Calculated properties

GeSi3O8 [C2], -1% biaxial strain in the (001) plane / DFT (PBE) (remark: doubtful) / harmonic average of the effective mass of holes over crystal directions: 2.463 m_e
MgZnO2 [Pmmn, no. 59], uniaxial strain ∥ [001]: +2.4% / DFT (PBE) / harmonic average of the effective mass of holes over crystal directions: 1.349 m_e / strain energy Es: 3.728 meV atom⁻¹ / applied uniaxial stress (σ > 0 for tension): 5.101 GPa
HfSi3C4 [P3m1, no. 156] / r²SCAN+SOC / harmonic average of the effective mass of holes over crystal directions: 0.443 m_e
CrAlO2Cl2 [Pmm2, no. 25], uniaxial strain ∥ [010]: +1.5% / SCAN (remark: doubtful) / harmonic average of the effective mass of holes over crystal directions: 1.308 m_e